First-principles data

SrPd3Rh4O12 (Im-3, No. 204) was studied in DFT (r2SCAN), where its bare conduction-electron plasma energy Ep equals 1.57 eV, its opaque-surface solar absorptance α_sol equals 65 %, its luminous transmittance T_lum for a 10 nm thin film equals 44 % and its average imaginary part of the interband relative permittivity (800–2500 nm) equals 7.4.
Sr2NCl (R-3m) was studied in DFT (r2SCAN), where its energy separation between the two highest valence bands equals 0.00 eV.